{"formula": "LaPb3 deposited on Ge(110)", "xc": "r2SCAN", "interface energy per unit area [J/m2]": 0.35}
{"formula": "Au on SiGe(110)", "xc": "r²SCAN with HSE06 band edges", "remark": "this method failed a lab check: a barrier's change between two contacts on one III–V crystal; this method failed a lab check: a barrier's change between two nitrides or other such compounds on Si or Ge", "n-type SBH [eV]": 0.79, "p-type SBH [eV]": 0.24}